DFT results

When MoAs2 (space group C2/m) is calculated with DFT (PBEsol), the density of states within about 0.4 eV of the Fermi level is 0.386 states/eV per atom.
We ran r2SCAN meta-GGA on SrCaAgMg (space group P-1, triclinic) (superlattice with a 2 + 2 repeat) and found that its density of states within about 0.4 eV of the Fermi level is 0.718 states/eV per atom.
When cobalt monosilicide (space group Pnma, orthorhombic) is calculated with r2SCAN meta-GGA, the formation energy is -0.41 eV/atom. As measured, CoSi (P213) has a formation enthalpy of -100 kJ/mol (298 K).
When ordered SrMg0.5Zn0.5PF (space group P21/m, monoclinic) (superlattice with a 2 + 2 repeat) is calculated with r2SCAN meta-GGA, the median energy of the optical transitions is 5.049 eV.
When Ni2B (space group I4/mcm) is calculated with r²SCAN-L, the density of states within about 0.4 eV of the Fermi level is 0.653 states/eV per atom.
When MgCo2In (space group P4/mmm, tetragonal) is calculated with DFT (PBEsol), the volume is 13.8 Å³/atom.
When TlKS (space group Pnma, orthorhombic) is calculated with DFT (PBEsol), the hole mass (harmonic mean over directions) is 2.342 m_e.
We ran HLE17 on ZnGa2S4 (space group P-42m) and found that its electron effective mass is 0.27 m_e.